Calculated properties

compound; theory; remark; first-neighbour Cu distance at the step foot [Å]; Bader charge at the foot of the step [e]; absolute Hirshfeld spin magnetic moment at the base of the step [μB]
Mo monomer at a close-packed step on Cu(100); r2SCAN+rVV10; the adatom is metastable, as it's lower once it enters or rearranges the surface; 2.61; 0.43; 3.67